[rVV10] LiCuHfBr6 (#146), sheared by +0.75% between the [1-100] and [0001] axes: E(ε) − E(0) = 0.027 meV atom⁻¹, shear stress = 0.042 GPa
[r2SCAN] YSeF (#62) (remark: doubtful): enthalpy of formation = -3.2 eV atom⁻¹
[QSGW] BiSI (#156): calculated energy band gap = 3.0 eV; vs lab value: BiSI (Pnma): optical gap = 1.58 eV (light polarised E perpendicular to c)
[PBEsol] AgAuN4Te2 (#2), uniaxial strain ∥ [010]: +1.5%: calculated energy band gap = 0.4 eV